polar orthorhombic ZrO₂ (space group 29) with a cation-site Te fraction of 6.25%, stress-free, one quasi-random Zr30Te2O64 cell, uniform polarization reversal with the polar and spacer layers swapping roles | r2SCAN+rVV10 (remark: not checked against measurements; the saddle didn't fully converge; the band's highest image may be no saddle; another path to the same state is lower) | switching barrier Eb 118.4 meV per formula unit
AlN (wurtzite), Sc content 16.7% of cation sites, (0001) film at +3% biaxial strain, one quasi-random Al40Sc8N48 cell, lowest unconstrained path found for polarization reversal in 48 formula units | HSE06 on r2SCAN+rVV10 geometries (remark: not checked against measurements) | switching barrier Eb 58.2 meV per formula unit
wurtzite GaN with Zn on 4.17% of the cation sites and O on 4.17% of the anion sites, stress-free, one quasi-random Ga46Zn2N46O2 cell, uniform polarization reversal through the layered hexagonal structure | DFT (PBEsol) (remark: not checked against measurements) | switching barrier Eb 442.3 meV per formula unit | relative energy of the reversed state (initial state = 0, dopants not redistributed) -0.1 meV per formula unit
aluminum-doped ZrO₂ in the polar Pca2_1 phase, Al on 6.25% of cation sites with compensating V_O on 1.56% of O sites, (111) film at +2% biaxial strain, one quasi-random Zr30Al2O63 cell, lowest unconstrained path found for polarization reversal in 32 formula units | DFT (LDA) (remark: not checked against measurements; the polar phase is strongly distorted) | switching barrier Eb 55.0 meV per formula unit
polar orthorhombic (Pca21) Hf0.5Zr0.5O2 with In on 6.25% of the cation sites and Ta on 6.25% of the cation sites, stress-free, one quasi-random Hf14Zr14In2Ta2O64 cell, uniform polarization reversal with the polar and spacer layers swapping roles | r2SCAN+rVV10 (remark: not checked against measurements; another path to the same state is lower) | switching barrier Eb 81.5 meV per formula unit
wurtzite Al0.75Sc0.25N with Ga on 8.33% of the cation sites, (0001) film at -3% biaxial strain, one quasi-random Al32Sc12Ga4N48 cell, uniform polarization reversal through the layered hexagonal structure | DFT (LDA) (remark: not checked against measurements) | switching barrier Eb 520.1 meV per formula unit | relative energy of the reversed state (initial state = 0, dopants not redistributed) 4.8 meV per formula unit
magnesium-doped Hf₀.₅Zr₀.₅O₂ in the polar Pca2_1 phase, Mg on 3.12% of cation sites with compensating V_O on 1.56% of O sites, (001) film at +2% biaxial strain, one quasi-random Zr16Hf15MgO63 cell, uniform polarization reversal through the tetragonal structure | r2SCAN+rVV10 (remark: not checked against measurements; the tetragonal structure is no minimum here, so the path may pass by others) | switching barrier Eb 49.3 meV per formula unit | relative energy of the reversed state (initial state = 0, dopants not redistributed) 9.7 meV per formula unit | Psp (half the switching charge along c) 42.5 μC/cm²
Zn₀.₆₇Mg₀.₃₃O (wurtzite), Ge content 2.08% of cation sites, compensating cation vacancies 2.08% of cation sites, stress-free, one quasi-random Zn30Mg16GeO48 cell, lowest unconstrained path found for polarization reversal in 48 formula units | r2SCAN+rVV10 (remark: not checked against measurements) | switching barrier Eb 31.0 meV per formula unit
Al₀.₇₅Sc₀.₂₅N (wurtzite), Ga content 16.7% of cation sites, (0001) film at -1% biaxial strain, one quasi-random Al28Sc12Ga8N48 cell, lowest unconstrained path found for polarization reversal in 48 formula units | HSE06 on r2SCAN+rVV10 geometries (remark: not checked against measurements) | switching barrier Eb 82.6 meV per formula unit
yttrium- and scandium-doped Pca2_1 HfO₂ with the two dopants on 6.25% and 6.25% of the cation sites respectively and 3.12% of the O sites vacant for charge compensation, stress-free, one quasi-random Hf28Y2Sc2O62 cell, uniform polarization reversal through the tetragonal structure | HSE06 on r2SCAN+rVV10 geometries (remark: not checked against measurements) | switching barrier Eb 42.1 meV per formula unit
polar orthorhombic ZrO₂ (space group 29) with a cation-site Ce fraction of 25%, stress-free, one quasi-random Zr24Ce8O64 cell, lowest unconstrained path found for polarization reversal in 32 formula units | DFT (r2SCAN) (remark: not checked against measurements; the polar phase is strongly distorted; its saddle is one of uniform reversal) | switching barrier Eb 2.9 meV per formula unit
GaN (wurtzite), La content 16.7% of cation sites, (0001) film at -1% biaxial strain, one quasi-random Ga40La8N48 cell, lowest unconstrained path found for polarization reversal in 48 formula units | HSE06 on r2SCAN+rVV10 geometries (remark: not checked against measurements) | switching barrier Eb 70.0 meV per formula unit
polar orthorhombic Hf₀.₅Zr₀.₅O₂ (space group 29) with a cation-site Ti fraction of 6.25%, stress-free, one quasi-random Hf15Zr15Ti2O64 cell, uniform polarization reversal with oxygen crossing the cation planes, through Pbcm | HSE06 on r2SCAN+rVV10 geometries (remark: not checked against measurements) | switching barrier Eb 165.8 meV per formula unit
Ga₀.₇₅Sc₀.₂₅N (wurtzite), Y content 2.08% of cation sites, stress-free, one quasi-random Ga35Sc12YN48 cell, uniform polarization reversal through the layered hexagonal structure | DFT (LDA) (remark: not checked against measurements) | switching barrier Eb 240.7 meV per formula unit | relative energy of the reversed state (initial state = 0, dopants not redistributed) 4.3 meV per formula unit
Pca2₁ Hf₀.₅Zr₀.₅O₂ with La on 12.5% and Ta on 12.5% of the cation sites, stress-free, one quasi-random Hf12Zr12La4Ta4O64 cell, uniform polarization reversal with the polar and spacer layers swapping roles | DFT (LDA) (remark: not checked against measurements; the polar phase is strongly distorted; the saddle didn't fully converge) | switching barrier Eb 20.7 meV per formula unit
polar orthorhombic (Pca21) ZrO2, (001) film at +1% biaxial strain, uniform polarization reversal with the polar and spacer layers swapping roles | DFT (LDA) (remark: not checked against measurements) | switching barrier Eb 44.1 meV per formula unit | Psp (half the switching charge along c) 53.4 μC/cm²
wurtzite-phase ZnO, (0001) film at -3% biaxial strain, lowest unconstrained path found for polarization reversal in 48 formula units | DFT (r2SCAN) (remark: not checked against measurements) | switching barrier Eb 77.6 meV per formula unit
polar orthorhombic (Pca21) HfO2, (101) film at +1% biaxial strain, uniform polarization reversal with oxygen crossing the cation planes, through Pbcm | DFT (LDA) (remark: not checked against measurements) | switching barrier Eb 185.7 meV per formula unit | Psp (half the switching charge along c) 68.4 μC/cm²
calcium-doped ZrO₂ in the polar Pca2_1 phase, Ca on 3.12% of cation sites with compensating V_O on 1.56% of O sites, (001) film at -3% biaxial strain, one quasi-random Zr31CaO63 cell, uniform polarization reversal with the polar and spacer layers swapping roles | DFT (LDA) (remark: not checked against measurements) | switching barrier Eb 41.4 meV per formula unit | relative energy of the reversed state (initial state = 0, dopants not redistributed) 27.2 meV per formula unit | Psp (half the switching charge along c) 58.4 μC/cm²
polar orthorhombic Hf₀.₅Zr₀.₅O₂ (space group 29) with a cation-site Ti fraction of 6.25%, (001) film at -2% biaxial strain, one quasi-random Hf15Zr15Ti2O64 cell, uniform polarization reversal through the tetragonal structure | HSE06 on r2SCAN+rVV10 geometries (remark: not checked against measurements) | switching barrier Eb 58.7 meV per formula unit
Y/F co-substituted polar orthorhombic Hf₀.₅Zr₀.₅O₂, Y at 6.25% of the cation sublattice and F at 3.12% of the anion sublattice, stress-free, one quasi-random Hf15Zr15Y2O62F2 cell, lowest unconstrained path found for polarization reversal in 32 formula units | r2SCAN+rVV10 (remark: not checked against measurements) | switching barrier Eb 47.6 meV per formula unit
wurtzite-phase Al₀.₆₇Sc₀.₃₃N in which phosphorus occupies 8.33% of the anion positions, stress-free, one quasi-random Al32Sc16P4N44 cell, lowest unconstrained path found for polarization reversal in 48 formula units | DFT (r2SCAN) (remark: not checked against measurements) | switching barrier Eb 54.7 meV per formula unit
polar orthorhombic ZrO₂ (space group 29) with a cation-site Ti fraction of 6.25%, (001) film at -2% biaxial strain, one quasi-random Zr30Ti2O64 cell, uniform polarization reversal with the polar and spacer layers swapping roles | HSE06 on r2SCAN+rVV10 geometries (remark: not checked against measurements) | switching barrier Eb 42.0 meV per formula unit
polar orthorhombic (Pca21) HfO2 with V on 12.5% of the cation sites and N on 6.25% of the anion sites, stress-free, one quasi-random Hf28V4O60N4 cell, lowest unconstrained path found for polarization reversal in 32 formula units | HSE06 on r2SCAN+rVV10 geometries (remark: not checked against measurements) | switching barrier Eb 58.3 meV per formula unit
Al₀.₇₅Sc₀.₂₅N (wurtzite), B content 12.5% of cation sites, stress-free, one quasi-random Al30Sc12B6N48 cell, lowest unconstrained path found for polarization reversal in 48 formula units | DFT (PBEsol) (remark: not checked against measurements) | switching barrier Eb 38.4 meV per formula unit
wurtzite-type GaN with lithium substituted on 12.5% and niobium on 12.5% of the cation sites, stress-free, one quasi-random Ga36Li6Nb6N48 cell, lowest unconstrained path found for polarization reversal in 48 formula units | DFT (PBEsol) (remark: not checked against measurements; the saddle is unconfirmed) | switching barrier Eb 63.3 meV per formula unit
Sc/F co-substituted polar orthorhombic Hf₀.₅Zr₀.₅O₂, Sc at 6.25% of the cation sublattice and F at 3.12% of the anion sublattice, stress-free, one quasi-random Hf15Zr15Sc2O62F2 cell, uniform polarization reversal through the tetragonal structure | r2SCAN+rVV10 (remark: not checked against measurements) | switching barrier Eb 66.0 meV per formula unit | relative energy of the reversed state (initial state = 0, dopants not redistributed) 8.7 meV per formula unit | Psp (half the switching charge along c) 51.1 μC/cm²
wurtzite AlN with Gd on 41.7% of the cation sites, stress-free, one quasi-random Al28Gd20N48 cell, uniform polarization reversal through the layered hexagonal structure | DFT (LDA) (remark: not checked against measurements) | switching barrier Eb 170.9 meV per formula unit | relative energy of the reversed state (initial state = 0, dopants not redistributed) -9.4 meV per formula unit
Sc-doped wurtzite GaN with Sc on 50% of cation sites, confined to alternate (0001) planes, stress-free, Ga24Sc24N48 cell, uniform polarization reversal through the layered hexagonal structure | DFT (PBEsol) (remark: not checked against measurements) | switching barrier Eb 88.0 meV per formula unit | relative energy of the reversed state (initial state = 0, dopants not redistributed) 0.2 meV per formula unit
Pca2₁ ZrO₂ with Sc on 3.12% and Ta on 3.12% of the cation sites, stress-free, one quasi-random Zr30ScTaO64 cell, lowest unconstrained path found for polarization reversal in 32 formula units | DFT (PBEsol) (remark: not checked against measurements) | switching barrier Eb 38.2 meV per formula unit
magnesium-doped HfO₂ in the polar Pca2_1 phase, Mg on 3.12% of cation sites with compensating V_O on 1.56% of O sites, (001) film at 0% biaxial strain, one quasi-random Hf31MgO63 cell, uniform polarization reversal with the polar and spacer layers swapping roles | HSE06 on r2SCAN+rVV10 geometries (remark: not checked against measurements) | switching barrier Eb 44.3 meV per formula unit
polar orthorhombic (Pca21) HfO2 with Al on 12.5% of the cation sites and compensating vacancies on 3.12% of the O sites, stress-free, one quasi-random Hf28Al4O62 cell, uniform polarization reversal with oxygen crossing the cation planes, through Pbcm | DFT (PBEsol) (remark: not checked against measurements; a more distorted form of the stress-free polar phase is lower) | switching barrier Eb 173.5 meV per formula unit | relative energy of the reversed state (initial state = 0, dopants not redistributed) 15.9 meV per formula unit | Psp (half the switching charge along c) 82.6 μC/cm²